Simulation summary

r²SCAN gives Sr2Au4Ga3Sn (P-4m2) a mean net atomic charge of Sr from Bader analysis of 1.45 e, a mean net atomic charge of Au from Bader analysis of -1.05 e, a mean net atomic charge of Ga from Bader analysis of 0.33 e and a mean net atomic charge of Sn from Bader analysis of 0.30 e. r²SCAN predicts that TaNb5Rh2 (P-4m2) has a mean net atomic charge of Ta from Bader analysis of 0.53 e, a mean net atomic charge of Nb from Bader analysis of 0.62 e and a mean net atomic charge of Rh from Bader analysis of -1.82 e. r²SCAN predicts that Ac2H4Te (R-3m) has a mean net atomic charge of Ac from Bader analysis of 1.99 e, a mean net atomic charge of H from Bader analysis of -0.68 e and a mean net atomic charge of Te from Bader analysis of -1.24 e. r²SCAN gives BaVN2 (Cmce, #64) a mean net atomic charge of Ba from Bader analysis of 1.42 e, a mean net atomic charge of V from Bader analysis of 1.72 e and a mean net atomic charge of N from Bader analysis of -1.57 e. r2SCAN+rVV10 predicts that C16H10O5 (Pc, #7) has a mean net atomic charge of C from Bader analysis of 0.30 e, a mean net atomic charge of H from Bader analysis of 0.09 e and a mean net atomic charge of O from Bader analysis of -1.16 e. r²SCAN gives Sc2TiNi2 (P4/mbm, #127) a mean net atomic charge of Sc from Bader analysis of 1.44 e, a mean net atomic charge of Ti from Bader analysis of 0.60 e and a mean net atomic charge of Ni from Bader analysis of -1.75 e. r²SCAN predicts that BaMgIn2Ge (Imm2, #44) has a mean net atomic charge of Ba from Bader analysis of 1.23 e, a mean net atomic charge of Mg from Bader analysis of 1.42 e, a mean net atomic charge of In from Bader analysis of -0.62 e and a mean net atomic charge of Ge from Bader analysis of -1.41 e. r²SCAN predicts that CaGa7 (C2/m, #12) has a mean net atomic charge of Ca from Bader analysis of 1.37 e and a mean net atomic charge of Ga from Bader analysis of -0.20 e.